1. the second intermediate in the aqueous cleavage of the Si-O bond of Si(OSi(OH)3)(OH)2-OSi(OH)3 (a cluster model of SiO2) by HF, 3 further explicit waters, etchant at 1 mol/L, associative path; at this point: adduct: B3LYP-D4/C-PCM Si–O distance to the leaving group 1.962 Å, new Si–F bond length 1.685 Å, angle θ between the newly formed bond and the bond to the leaving group (LG) 175 deg
2. the transition state of the gas-phase reaction Hf(CH3O)3Cp + SiH(NH2)3 → HfH(CH3O)2Cp + Si(NH2)3(OCH3), singlet path; second reactant: a molecular model of a hydride on nitride; surface modeled: silicon nitride: ωB97X-D3(BJ) (remark: another of the model's groups binds in the highest saddle, which may lie too low) forming Si–O bond length 1.80 Å, Mayer bond order of the incipient Si···O bond 0.73
3. the fifth transition state in the aqueous cleavage of the Si-O bond of SiF3-OSi(NH2)3 (a cluster model of silicon oxynitride) by OH⁻, 3 further explicit waters, etchant at 1 mol/L, associative path; at this point: Si-O breaks: B3LYP-D4/C-PCM Si–O distance to the leaving group 2.564 Å, magnitude of the imaginary wavenumber 107 1/cm
4. first transition state for H3PO4-assisted hydrolysis of the Si–O bond in Si(OSiH3)F2-OSiH3 (SiO2 cluster model) in aqueous solution, 3 further explicit waters, etchant at 1 mol/L, associative path; at this point: Si-O forms: B3LYP-D4/C-PCM Si–O distance to the leaving group 1.617 Å, magnitude of the imaginary wavenumber 81 1/cm, forming Si–O bond distance 2.160 Å, angle between the incoming and leaving groups at the reaction center 81 deg
5. first intermediate in Si–O bond rupture by aqueous NH2O⁻ attack on a SiF3–OSi(OH)3 cluster representing SiO2, 3 further explicit waters, etchant at 1 mol/L, associative path; at this point: adduct: B3LYP-D4/C-PCM Si–O distance to the leaving group 1.652 Å
6. the second intermediate in the aqueous cleavage of the Si-O bond of SiF3-OSi(OH)3 (a cluster model of SiO2) by water (helped by HF), 3 further explicit waters, etchant at 1 mol/L, associative path; at this point: adduct: B3LYP-D4/C-PCM Si–O distance to the leaving group 1.663 Å
7. the third transition state in the aqueous cleavage of the Si-O bond of Si-OH at a corner of the cube Si8O12, whose other corners bear H (a cluster model of SiO2) by HF with H3O⁺, 3 further explicit waters, etchant at 1 mol/L, its parts already together, associative path; at this point: Si-O breaks: B3LYP-D4/C-PCM Si–O distance to the leaving group 2.290 Å, magnitude of the imaginary wavenumber 146 1/cm
8. third intermediate in the aqueous cleavage of the Si-O bond of SiF3-OGe(OH)3 (a cluster model of SiGe's oxide) by F⁻, 3 further explicit waters, etchant at 1 mol/L, associative path; at this point: adduct: B3LYP-D4/C-PCM Si–O distance to the leaving group 1.981 Å
9. the third intermediate in the aqueous cleavage of the Si-O bond of Si(OSiH3)F2-OSiH3 (a cluster model of SiO2) by F⁻, 3 further explicit waters, etchant at 1 mol/L, associative path; at this point: adduct: B3LYP-D4/C-PCM Si–O distance to the leaving group 1.957 Å
10. gaseous Si(OH)⁻, triplet, anion of: hydroxosilicon: ωB97X-D3(BJ) distance between Si and O 1.750 Å
11. TS2 for Si–O bond cleavage in Si(OH)F2-OSiH3 (SiO2 cluster model) by aqueous H2F3⁻, 3 further explicit waters, etchant at 1 mol/L, associative path; at this point: H transfer: B3LYP-D4/C-PCM Si–O distance to the leaving group 1.664 Å, magnitude of the imaginary wavenumber 541 1/cm
12. second transition state (TS2) in the mechanism by which HF cleaves the Si–O bond of Si(OSiH3)3-OSiH3 (a cluster representing SiO2) in water, 3 further explicit waters, etchant at 1 mol/L, associative path; at this point: H transfer: B3LYP-D4/C-PCM Si–O distance to the leaving group 1.851 Å, magnitude of the imaginary wavenumber 469 1/cm
13. first intermediate in the aqueous cleavage of the Si-O bond of SiH2(OSiH3)-OSiH3 (a cluster model of hydrogen silsesquioxane) by water, 3 further explicit waters, in pure water, associative path; at this point: adduct: B3LYP-D4/C-PCM Si–O distance to the leaving group 1.706 Å
14. third transition state in the aqueous cleavage of the Si-O bond of Si(OH)-O at a corner of the cage Si4O6, whose other corners bear H (a cluster model of SiO2) by water, 3 further explicit waters, in pure water, associative path; at this point: Si-O breaks and H transfer: B3LYP-D4/C-PCM Si–O distance to the leaving group 2.118 Å, magnitude of the imaginary wavenumber 184 1/cm
15. second intermediate species formed as HF splits the silicon–oxygen bond of Si(OH)F2-OSi(OH)3 (a cluster mimicking SiO2) in aqueous solution, 3 further explicit waters, etchant at 1 mol/L, associative path; at this point: adduct: B3LYP-D4/C-PCM Si–O distance to the leaving group 1.861 Å
16. the third intermediate in the aqueous cleavage of the Si-O bond of Si(OH)3-OSiH3 (a cluster model of SiO2) by HF with acetic acid, 3 further explicit waters, etchant at 1 mol/L, its parts already together, associative path; at this point: adduct: B3LYP-D4/C-PCM Si–O distance to the leaving group 1.921 Å, new Si–F bond length 1.689 Å, angle θ between the newly formed bond and the bond to the leaving group (LG) 177 deg